DFT results

Within r2SCAN meta-GGA, the (11-24) surface of ReRuB2 in P-6m2 is found to have a surface energy γ of 3.16 J m⁻².

Within r2SCAN+rVV10, the (010) surface of Li2Sn(OH)6·2H2O in P21/c is found to have a surface energy γ of 0.30 J m⁻².

Within r2SCAN meta-GGA, the (0001) surface of Ba2Pd in P-3m1 is found to have a surface energy γ of 0.22 J m⁻².

ScInGa₂S₆(112̄0) in #144 was studied in r2SCAN meta-GGA, where its surface energy γ equals 0.48 J m⁻².